{"compound": "adsorbate-free CoO(100)", "system": "reaction Co* + ZrCl4(g) → [1 Zr in Co's place, with 2 Cl adsorbed]* + CoCl2(g) at a top Co atom (originally bonded to 5 O), 1.42 nm² surface cell", "method": "rev-vdW-DF2//r2SCAN+rVV10", "remark": "not checked against measurements; its electronic state is in doubt", "conversion energy ΔE_conv [eV]": -1.80}